Computed values

interstitial O near the interface of amorphous ZrO2 on amorphous Al2O3, 2.7 Å into the amorphous ZrO2 from interface 1, bonded to 1 Al + 1 O at charge +2, bonded to 3 Al at charge -2
functional: TASK
remark: one site in one model; one charge is only metastable; the glass itself may hold the carrier; includes a wider rearrangement of the stack; the defect moves or rebonds away from this site; its depth differs with its charge; the same calculation in HSE06 missed its lab check
transition level above valence band of amorphous ZrO2 (+2/+1): -0.23 eV

O-deficient site (V_O) with added N close to the a-ZrO2/a-SiO2 interface, d_int = 0.3 Å (in a-ZrO2, from interface #1)
functional: HSE06
remark: one site in one model; a metastable level; the passivant doesn't stay bonded at the defect; includes a wider rearrangement of the stack; an unsure charge correction; this method missed its lab check
transition level above valence band of amorphous ZrO2 (+5/+4): 1.59 eV